With r2SCAN + spin-orbit coupling, we obtain for K2SnO3 (Pnma) a r2SCAN band gap with spin-orbit coupling of 2.91 eV.
With r2SCAN + spin-orbit coupling, we obtain for Rb2ZnSnSe4 (I-42m) a r2SCAN band gap with spin-orbit coupling of 2.06 eV.
Calculations on InF3 (Pm-3m) with r2SCAN + spin-orbit coupling yield a r2SCAN band gap with spin-orbit coupling of 4.90 eV. Experimentally, InF3 (R-3c) has a band gap of 8.2 eV.
Calculations on C18H14F4I2N2S2 (P-1) with r2SCAN + spin-orbit coupling yield a r2SCAN band gap with spin-orbit coupling of 3.71 eV.
With r2SCAN + spin-orbit coupling, we obtain for Rb3Ac2BiS6 (C2/m) a r2SCAN band gap with spin-orbit coupling of 2.73 eV.
Calculations on Ca2YBiO6 (R3) with r2SCAN + spin-orbit coupling yield a r2SCAN band gap with spin-orbit coupling of 2.81 eV.
With r2SCAN + spin-orbit coupling, we obtain for Rh2SeSBr2 (Cm) a r2SCAN band gap with spin-orbit coupling of 0.89 eV.
With r2SCAN + spin-orbit coupling, we obtain for Ba2Cu2ZrSe5 (C2/m) a r2SCAN band gap with spin-orbit coupling of 0.10 eV.
Calculations on Sr4O(SeO3)Se2 (Pm) with r2SCAN + spin-orbit coupling yield a r2SCAN band gap with spin-orbit coupling of 2.84 eV.
With r2SCAN + spin-orbit coupling, we obtain for CsHgAsS3 (P2_1/c) a r2SCAN band gap with spin-orbit coupling of 2.25 eV.
Calculations on In2Sn2Se5 (C2/m) with r2SCAN + spin-orbit coupling yield a r2SCAN band gap with spin-orbit coupling of 0.08 eV.
With r2SCAN + spin-orbit coupling, we obtain for Na3Ca3AlSb4 (P6_3mc) a r2SCAN band gap with spin-orbit coupling of 0.69 eV.
Calculations on LuSeBr (Pmmn) with r2SCAN + spin-orbit coupling yield a r2SCAN band gap with spin-orbit coupling of 2.50 eV.
Calculations on Tl2OsO2F4 (C2/m) with r2SCAN + spin-orbit coupling yield a r2SCAN band gap with spin-orbit coupling of 1.32 eV.
With r2SCAN + spin-orbit coupling, we obtain for Ag2HgSiTe2Se2 (Fmm2) a r2SCAN band gap with spin-orbit coupling of 0.18 eV.
Calculations on Ba4Si3Br2 (P21/c) with r2SCAN + spin-orbit coupling yield a r2SCAN band gap with spin-orbit coupling of 0.45 eV.